RuCoNi2 in P-6m2, no. 187, (11-20) slab, slab thickness = 7.6 Å; HISS (remark: doubtful: the run may have ended in a false, metastable or unconverged electronic or spin state); work function: 4.1 eV
Rh5Co in P-3m1, no. 164, (10-10) slab, slab thickness = 6.9 Å; r2SCAN+rVV10 (remark: doubtful); work function: 4.8 eV
rock-salt plutonium monotelluride, (110) slab, slab thickness = 6.5 Å; DFT-HSE06; work function: 2.9 eV
YSc2Ni3 in P4/mmm, no. 123, (110) slab, slab thickness = 6.8 Å; HSE12s; work function: 3.4 eV
ScAu2Si in Cmcm, no. 63, (001) slab, slab thickness = 6.9 Å; DFT-HSE06; work function: 4.8 eV
NbIr2Cu, (100) thin film, film thickness ca. 8 Å, Miller indices {110} in the underlying tetragonal lattice, Pd substitution at the outermost Cu positions; TM; work function: 4.8 eV
SrAgO2 in C2/m, no. 12, (110) slab, slab thickness = 20.0 Å; DFT-r2SCAN; work function: 5.4 eV
Y6Al2O in Fm-3m, no. 225, (111) slab, slab thickness = 21.8 Å; DFT-PBEsol; work function: 3.6 eV
Ta5Pt in C2/m, no. 12, (100) slab, slab thickness = 19.3 Å; DFT-r2SCAN; work function: 4.1 eV
Hf4ZnInC2 in P-6m2, no. 187, (11-20) slab, slab thickness = 4.9 Å; DFT-HSE06; work function: 3.4 eV
Ti3Rh2Pd in P4/mmm, (110) surface, 8.2 Å film; DFT-PBEsol; work function: 4.3 eV
YZr4Ru5 in P4/mmm, (101) surface, 9.6 Å film; DFT-PBEsol; work function: 3.6 eV
LaIrAs2 in R-3m, no. 166, (11-20) slab, slab thickness = 10.2 Å; DFT-r2SCAN; work function: 3.7 eV
Ru2CuO6 in P4_2/mnm, no. 136, (100) slab, slab thickness = 6.7 Å; vdW-DF (remark: doubtful); work function: 6.1 eV
Mn2Fe5Co in P3m1, no. 156, (11-20) slab, slab thickness = 4.9 Å; HISS (remark: doubtful: the cells may differ in a second way, such as a distortion that only some of them made, so their differences needn't come from the stated change); work function: 3.9 eV
YNi2Ga in R-3m, no. 166, (10-10) slab, slab thickness = 11.8 Å; DFT-HSE06; work function: 3.6 eV